Calculations on the As2Ni2Yb(101) surface (space group P4/nmm) (non-spin-polarized) with r2SCAN meta-GGA yield a WF of 3.32 eV.